Compound & Space group & Theory & Remark & Result \\
\hline
Zn₀.₁₈₇₅Cd₀.₅₆₂₅Mg₀.₂₅S₀.₉₃₇₅Te₀.₀₆₂₅/CdS heterojunction on MgS₀.₈₁₂₅Te₀.₁₈₇₅(001) & - & HSE06 with spin–orbit coupling & - & conduction band offset Ec(CdS) − Ec(Zn₀.₁₈₇₅Cd₀.₅₆₂₅Mg₀.₂₅S₀.₉₃₇₅Te₀.₀₆₂₅) -0.439 eV; valence band offset Ev(Zn₀.₁₈₇₅Cd₀.₅₆₂₅Mg₀.₂₅S₀.₉₃₇₅Te₀.₀₆₂₅) − Ev(CdS) 0.155 eV; calculated energy gap of Zn₀.₁₈₇₅Cd₀.₅₆₂₅Mg₀.₂₅S₀.₉₃₇₅Te₀.₀₆₂₅ 2.377 eV; calculated energy gap of CdS 2.093 eV \\
YGa2 on SiGe(001) & - & r2SCAN with HSE06 band edges & this method failed its lab check & φBn 0.42 eV; φBp 0.62 eV \\
I-42d ZnSnP2(100) on I-42d MgGeP2(001) & - & r2SCAN+rVV10 & not checked against measurements & valence band offset Ev(ZnSnP₂) − Ev(MgGeP₂) 0.33 eV; conduction band offset Ec(ZnSnP₂) − Ec(MgGeP₂) -0.06 eV \\
SrHfO3 & Pnma & r²SCAN & a coarse k-mesh leaves it low & high-frequency dielectric constant 4.1 \\
P63/mmc La(0001) on R-3m Al4C3(0001) & - & r2SCAN+rVV10 & this method failed a lab check: work of separation & work per unit area to separate the interface into two free surfaces 1.19 J/m^2 \\
crystalline Zr3NbN4 on amorphous HfO2 with 7 O/nm² between them & - & r2SCAN with HSE06 band edges & a learned potential made the glass; doubtful & φBp 3.273 eV \\
HfO₂ (011) (Pbca) on top of tetragonal TiAl (101) & - & r2SCAN+rVV10 & an idealized interface; this method failed its lab check & reciprocal of the relaxed-ion interface capacitance per unit area -0.5 m²/F; relaxed-ion equivalent oxide thickness change ΔEOT -0.2 Å \\
monolayer InSe on WSi2(110) & - & r2SCAN+rVV10 with HSE06 band edges & the sheet didn't stay whole; this method failed a lab check: a barrier's change between two contacts, against spectra & φBn 0.477 eV; φBp 1.935 eV \\
CoW gate on a-Al₂O₃ & - & r2SCAN with HSE06 band edges & a learned potential made the glass; doubtful & φBp 4.203 eV \\
Fd-3m Bi2Sn2O7(110) on F-43m ScPtSb(110) & - & r2SCAN+rVV10 with HSE06 band edges & - & valence band offset Ev(Bi₂Sn₂O₇) − Ev(ScPtSb) -3.24 eV \\
Si (110)–YH₂ interface & - & r²SCAN & - & γ_int 0.68 J/m^2 \\
P6/mmm NbB2(11-20) on Cmcm La3TaO7(110) & - & r2SCAN+rVV10 with HSE06 band edges & this method failed a lab check: a barrier's change between two metals on one substrate & φBn 1.91 eV; φBp 3.02 eV \\
tetragonal ZnSnAs₂ (100)/zinc-blende BeTe (100) stack, fit 2 & - & HSE & not checked against measurements & valence band offset Ev(ZnSnAs₂) − Ev(BeTe) 0.65 eV; conduction band offset Ec(ZnSnAs₂) − Ec(BeTe) -1.07 eV \\
film of a-Sr₀.₆Hf₀.₄O₁.₄ on GaN & - & r²SCAN & a learned potential made the glass & insulator density 6.041 g cm⁻³; insulator ε∞ 3.359 \\
crystalline HfTiN₂ gate on a-HfO₂, interfacial oxygen 7 nm⁻² & - & r2SCAN with HSE06 band edges & a learned potential made the glass; doubtful & φBp 2.986 eV \\
crystalline MoZrN2 on amorphous Al2O3 & - & r2SCAN with HSE06 band edges & a learned potential made the glass; doubtful & φBp 4.91 eV \\